Calculated properties

rev-vdW-DF2 predicts that Rh(CH2CHCHCH2)Cp adsorbed on Rh(111) (remark: some starts fell apart, so it may be short-lived) has a change in zero-point energy upon adsorption of -0.08 eV, a q_Bader(ads) of 0.07 e, an adsorption-induced work function change at a coverage of one adsorbate per 1.57 nm² of -1.04 eV and an ω_max of the adsorbate (harmonic) of 3112 1/cm.
HSE06 (partly with r2SCAN force constants) + T-matrix and Boltzmann transport predicts that oxygen in an interstitial position (O_i) in zinc-blende GaP (charge state -2, free-carrier scattering neglected, defect concentration 1 × 10²⁰ cm⁻³) (remark: the same calculation in r2SCAN missed its lab check on dopants that give free carriers; the defect's scattering is probably a little low) has an average rate of phonon scattering by defects at 0.5 THz of 0.022 ns⁻¹, an average rate of phonon scattering by defects at 1 THz of 0.40 ns⁻¹, an average rate of phonon scattering by defects at 1.5 THz of 2.7 ns⁻¹, an average rate of phonon scattering by defects at 2 THz of 18 ns⁻¹ and an average rate of phonon scattering by defects at 3 THz of 91 ns⁻¹.
DFT (PBEsol) predicts that the band of the bend of OH bonded to two Hf (mixed with the wag of OH2 bonded to Hf; bend of OH bonded to Hf; the lower in wavenumber of 2 such; 5 modes per cell) on hydroxylated m-HfO2(-111) surface (coverages in nm⁻²: terminal OH 2.3, bridging OH 2.3, H2O 2.3) (computational cell 1.3 nm² in area) (remark: not checked against measurements; rough, from few k-points) has an in-plane infrared intensity Ix + Iy per cell of 530 km/mol.
r2SCAN + T-matrix and Boltzmann transport gives nitrogen-site carbon (CN) in beta-Si3N4 (N 2c site on the threefold axis, -1 charge state, free-carrier scattering neglected, defect concentration 1 × 10²⁰ cm⁻³) (remark: this method missed its lab check on dopants that give free carriers; the defect's scattering is probably a little low; the change in the bonds probably reaches beyond the atoms calculated; this method makes the pure crystal's conductivity far too high) an average rate of phonon scattering by defects at 2 THz from bond-stiffness changes alone of 0.091 ns⁻¹, an average rate of phonon scattering by defects at 3 THz from bond-stiffness changes alone of 0.70 ns⁻¹, an average rate of phonon scattering by defects at 4 THz from bond-stiffness changes alone of 1.8 ns⁻¹, an average rate of phonon scattering by defects at 6 THz from bond-stiffness changes alone of 21 ns⁻¹, an average rate of phonon scattering by defects at 8 THz from bond-stiffness changes alone of 30 ns⁻¹ and an average rate of phonon scattering by defects at 12 THz from bond-stiffness changes alone of 28 ns⁻¹.
optB88-vdW//r2SCAN+rVV10 predicts that the reaction Ru(tmm)(CO)3 → C7H5O3Ru* + H* (by C-H scission; Ru(tmm)(CO)3 = tricarbonyl(trimethylenemethane)ruthenium) on a-MoO3 surface (4.1 OH nm⁻²) representing the native oxide of molybdenum (1.46 nm² of surface per supercell) (remark: not checked against measurements; one patch of a glass that a learned potential made) has a ΔE, separated reactants → adsorbed products of -1.06 eV.
optB88-vdW//rev-vdW-DF2 predicts that orthorhombic molybdenum iodide (MoI4) (space group Cmc2_1, #36) (remark: not checked against measurements; open d shells are described poorly without a U) has a Gibbs formation energy at 200 °C under 1 bar I2, from solid Mo, harmonic phonons of -0.227 eV atom⁻¹, a Gibbs formation energy at 300 °C under 1 bar I2, from solid Mo, harmonic phonons of -0.164 eV atom⁻¹ and a Gibbs formation energy at 400 °C under 1 bar I2, from solid Mo, harmonic phonons of -0.102 eV atom⁻¹.
PBEsol + Boltzmann transport with a constant relaxation time gives rutile PtO2 (space group P4_2/mnm, #136) (r2SCAN-relaxed structure) (remark: the same calculation in r2SCAN missed its lab check on Hall coefficients for a constant mean free path; it has a gap, or nearly one, in some functional, so may be no metal; the lattice has imaginary phonons at 295 K in one or more functionals; a component's sign depends on the scattering that is assumed) a normal Hall coefficient at 295 K (low field along a, negative for n-type conduction) of -5.91 ×10⁻¹⁰ m³/C, a low-field ordinary RH (295 K, H ∥ c) of -2.29 ×10⁻¹⁰ m³/C and an orientationally averaged weak-field ordinary Hall coefficient at 295 K of -4.71 ×10⁻¹⁰ m³/C.
rev-vdW-DF2 predicts that the elementary step CH3CH(C)NCHCNC* + * → CH3CH(C)NCHC* + CN* on Ni(111) (remark: this method missed its lab check) has an ETS − EIS, with the adsorbed reactant as initial state of 0.64 eV.
LAK on r2SCAN geometries gives an O atom (bonded to 1 In and 2 Ga at 1.90 to 2.06 Å) in amorphous multicomponent oxide with In, Ga and Zn cations in a mole ratio of 2:2:1 (sample 3, generated by quenching, no defect introduced) (remark: such values missed their lab check; a learned potential made the glass) an electric quadrupole coupling constant C_Q of the O-17 nucleus of 5.21 MHz.
r2SCAN with HSE06 band edges predicts that platinum in an interstitial position (Pt_i) in zinc-blende SiC (growth conditions chosen to minimise the dopant's formation energy, Pt chemical potential -0.86 eV referenced to the element) (remark: a lower state may be missing; an unsure finite-size correction; not checked against measurements) has a formation energy at the VBM for charge state +4 of 8.26 eV and a formation energy at the VBM for charge state +3 of 7.78 eV.
PW6B95-D3(BJ)//ωB97X-D3(BJ) gives the gas-phase protolysis Ir(MeCp)(chd) + CH3OH → Ir(CH3O)(chd) + MeCpH (MeCpH: 1-methylcyclopentadiene, chd: 1,3-cyclohexadiene) (remark: the same calculation in ωB97M-V missed its lab check on transition metals' reaction enthalpies) a ΔH_rxn at 298 K of 172.5 kJ/mol.
rev-vdW-DF2 gives I2 adsorbed on Si-terminated MnP-type RhSi(011) (axes b < a < c) (remark: some starts fell apart, so it may be short-lived) a nearest-neighbour I_ads–Si_surf distance of 2.58 angstrom, a nearest-neighbour I_ads–Rh_surf distance of 3.01 angstrom and an intramolecular I–I bond length of the adsorbed species of 3.00 angstrom.
r2SCAN-D4//ωB97X-D3(BJ) predicts that the gas-phase dissociative ionization e⁻ + Ru(allyl)Br → RuBr + allyl⁺ + 2 e⁻ (remark: not checked against measurements) has a reaction threshold energy from thermochemistry at 0 K of 11.50 eV.
ωB97M-V//ωB97X-D3(BJ) gives dissociative ionization of gas-phase NH2Cl by electron impact to give NHCl⁺ + H + 2e⁻ (remark: not checked against measurements; a ground state's spin is unsure) a reaction threshold energy from thermochemistry at 0 K of 14.33 eV.
optB88-vdW//rev-vdW-DF2 gives the reaction Ti(N(CH3)2)2(NH)* → Ti(N(CH3)2)2N* + H* on N/Ti-terminated TiN(100) (remark: the same calculation in rev-vdW-DF2 missed its lab check) an ETS − EIS, with the adsorbed reactant as initial state of 1.21 eV.
RPBE on r2SCAN geometries gives Cu dissolved in hexagonal tantalum nitride (TaN) (space group P-6m2, #187) (chemical-potential range limited by precipitation of the pure elements or by vacancies forming spontaneously, without other compounds as competing phases) (remark: the same calculation in r2SCAN missed its lab check; may not be converged with the cell's size; this route is in doubt) an equilibrium Ea for N-vacancy-assisted diffusion from the ground-state site, Ta-rich of 6.77 eV and a Q (V_N mechanism, equilibrium, N-rich, from the most stable site) of 12.44 eV.